## rock-salt titanium(III) nitride, under 7.5 GPa
PET-OMAD-S (machine-learned potential) results
bulk modulus B0: 292 GPa
observed: TiN (Fm-3m) at ambient pressure: bulk modulus = 292 GPa